Computed values

When the etch step (*O)3SiF + HF(g) + iPrOH(g) → (*O)2SiF2 + *OH + CH3(CH(CH3)(OH))(g) (HF breaking the Si-O back bond, with iPrOH as the proton's relay) on α-cristobalite SiO2(101) with 4.9 single silanols per nm² (1.63 nm² cell) is calculated with HSE06-D3(BJ)//r2SCAN+rVV10 with a CCSD(T) cluster correction (remark: r2SCAN+rVV10 missed its lab check on barriers; a better way to the gas may need less; a higher saddle may lie on the way; a lower path may exist), the maximum energy increase from any state to any later state along the reaction path, counting desorption is 1.59 eV.